Calculated properties

With r2SCAN, we obtain for ordered HfTa<sub>0.5</sub>Nb<sub>0.5</sub>Cr<sub>4</sub> (P-4m2) (2/2 superlattice) a D(E) averaged from about 0.4 eV below to about 0.4 eV above E<sub>F</sub> of 0.637 states/eV per atom.
With HSE06, we obtain for ordered GaAs<sub>0.5</sub>Sb<sub>0.5</sub> (R-3m) a D(E) averaged from about 0.4 eV below to about 0.4 eV above E<sub>F</sub> of 0.376 states/eV per atom.
Calculations on Cr<sub>6</sub>CuPt (Pm-3) (1/1 superlattice) with OFR2 yield a D(E) averaged from about 0.4 eV below to about 0.4 eV above E<sub>F</sub> of 1.230 states/eV per atom.
With PBEsol, we obtain for AlCuPd<sub>2</sub> (Pmma) (4/4 superlattice) a D(E) averaged from about 0.4 eV below to about 0.4 eV above E<sub>F</sub> of 0.374 states/eV per atom.
With vdW-DF-C09, we obtain for CuMn (Pmma) (2/2 superlattice) a D(E) averaged from about 0.4 eV below to about 0.4 eV above E<sub>F</sub> of 0.943 states/eV per atom.
With r2SCAN, we obtain for ordered ZrNbAl<sub>0.5</sub>Ga<sub>0.5</sub> (P4mm) (1/1 superlattice) a D(E) averaged from about 0.4 eV below to about 0.4 eV above E<sub>F</sub> of 0.802 states/eV per atom.
With TM, we obtain for BaPtRuGe2 (I-4m2) a D(E) averaged from about 0.4 eV below to about 0.4 eV above E<sub>F</sub> of 0.349 states/eV per atom.
With r2SCAN, we obtain for CoFeGeSiY (Pmn2<sub>1</sub>) (2/2 superlattice) a D(E) averaged from about 0.4 eV below to about 0.4 eV above E<sub>F</sub> of 0.526 states/eV per atom.
With revTPSS, we obtain for Ti<sub>5</sub>V (P-62m) a D(E) averaged from about 0.4 eV below to about 0.4 eV above E<sub>F</sub> of 1.462 states/eV per atom.
With optPBE-vdW, we obtain for CaCuAuSn2 (P2/c) (2 + 2 superlattice) a D(E) averaged from about 0.4 eV below to about 0.4 eV above E<sub>F</sub> of 0.393 states/eV per atom.
Calculations on ordered Co<sub>2</sub>FeAl<sub>0.5</sub>Ga<sub>0.5</sub> (P4/mmm) (1/1 superlattice) with PBEsol yield a D(E) averaged from about 0.4 eV below to about 0.4 eV above E<sub>F</sub> of 0.496 states/eV per atom, a near-E<sub>F</sub> spin polarization of -12.98 %, a maximum site-projected spin moment of 2.727 μB, a magneto-crystalline anisotropy energy per atom (positive values indicate an easy axis) of 0.000 meV atom⁻¹, a uniaxial magnetocrystalline anisotropy constant K<sub>u</sub> (positive for easy axis) of 0.006 MJ/m³ and a M<sub>orb</sub> for the most magnetic atomic species of 0.050 μB.
Calculations on IrRhTi (P2/m) (1/1 superlattice) with PBEsol yield a D(E) averaged from about 0.4 eV below to about 0.4 eV above E<sub>F</sub> of 0.685 states/eV per atom, a polycrystalline shear modulus in the Voigt-Reuss-Hill approximation of 134.8 GPa, a Young's modulus E in the Hill approximation of 345.8 GPa, a ν (Hill average) of 0.282, a polycrystalline P-wave velocity of 5.759 km s⁻¹ and a transverse elastic wave velocity in the polycrystal of 3.172 km s⁻¹.
Calculations on NbRu (P4/mmm) with r2SCAN yield a D(E) averaged from about 0.4 eV below to about 0.4 eV above E<sub>F</sub> of 1.064 states/eV per atom.
With PBEsol, we obtain for CoFe<sub>2</sub>Mn (P4/mmm) (4/4 superlattice) a D(E) averaged from about 0.4 eV below to about 0.4 eV above E<sub>F</sub> of 1.118 states/eV per atom, a near-E<sub>F</sub> spin polarization of 5.14 % and a maximum site-projected spin moment of 2.694 μB.
With AM05, we obtain for Y4PdAuPb2 (P-1) (2 + 2 superlattice) a D(E) averaged from about 0.4 eV below to about 0.4 eV above E<sub>F</sub> of 0.691 states/eV per atom.
Calculations on Mo<sub>3</sub>Ta (P4/mmm) with r2SCAN yield a D(E) averaged from about 0.4 eV below to about 0.4 eV above E<sub>F</sub> of 0.483 states/eV per atom.
Calculations on Hf<sub>2</sub>Si<sub>4</sub>TaW<sub>4</sub>Zr (Amm2) (1/1 superlattice) with HSE06 yield a D(E) averaged from about 0.4 eV below to about 0.4 eV above E<sub>F</sub> of 0.510 states/eV per atom.
Calculations on GaPt<sub>2</sub>Zr (P6<sub>3</sub>/mmc) with HSE03 yield a D(E) averaged from about 0.4 eV below to about 0.4 eV above E<sub>F</sub> of 0.375 states/eV per atom.
Calculations on ordered Zr<sub>0.5</sub>Ti<sub>0.5</sub>Mn<sub>2</sub> (F-43m) with WC yield a D(E) averaged from about 0.4 eV below to about 0.4 eV above E<sub>F</sub> of 1.251 states/eV per atom, a near-E<sub>F</sub> spin polarization of 20.30 % and a maximum site-projected spin moment of 0.672 μB.
With mBEEF, we obtain for AgBaGaLi (P2/m) (1/1 superlattice) a D(E) averaged from about 0.4 eV below to about 0.4 eV above E<sub>F</sub> of 0.570 states/eV per atom.
Calculations on CNTi<sub>4</sub> (Pmma) (2/2 superlattice) with r2SCAN yield a D(E) averaged from about 0.4 eV below to about 0.4 eV above E<sub>F</sub> of 0.545 states/eV per atom.
Calculations on SSeTa (R-3m) (4/4 superlattice) with r2SCAN+D3(BJ) yield a D(E) averaged from about 0.4 eV below to about 0.4 eV above E<sub>F</sub> of 0.473 states/eV per atom.
With AM05, we obtain for Y2SnGe (Amm2) (1 + 1 superlattice) a D(E) averaged from about 0.4 eV below to about 0.4 eV above E<sub>F</sub> of 0.537 states/eV per atom.
Calculations on NiPtZn<sub>6</sub> (P4/mmm) (1/1 superlattice) with SCAN yield a D(E) averaged from about 0.4 eV below to about 0.4 eV above E<sub>F</sub> of 0.251 states/eV per atom.